Calculated properties

| Formula | Space group | Theory | Result |
|---|---|---|---|
| gold aluminum silicide Au₆AlSi | P2₁ | r2SCAN | magnetic moment per atom 0.00 μ_B/atom |
| MnFeSe₂I | P2₁/c | r2SCAN+rVV10 | crystal density 5.21 g cm⁻³; ΔE vs. competing phases 73 meV/atom; cohesive energy 3.60 eV atom⁻¹ |
| sodium lithium niobium oxide Na₁₂Li₃Nb₄O₁₆ | I-43m | r2SCAN | average volume per atom 11.2 Å³/atom |
| Rb₄NaGeO₃(NH)(NH₂) | P-1 | r2SCAN | average volume per atom 17.3 Å³/atom |
| manganese iridium oxide Mn₂IrO₆ | Pbcn | r2SCAN+U | crystal density 7.56 g cm⁻³; ΔE vs. competing phases 49 meV/atom; DOS at the Fermi level 0.07 per eV per atom |
| europium nickel nitride EuNi₃N₃ | P4/nmm | r2SCAN | crystal density 5.27 g cm⁻³; ΔE vs. competing phases 204 meV/atom; cohesive energy 4.51 eV atom⁻¹; DOS at the Fermi level 0.59 per eV per atom |
| lanthanum gallium phosphide LaGa₂P₃ | Cmc2₁ | r2SCAN+rVV10 | average volume per atom 23.9 Å³/atom |
| Na3FeMo2O9 | R3m | r2SCAN+U | shear elastic modulus 30 GPa; Young's modulus of elasticity 77 GPa |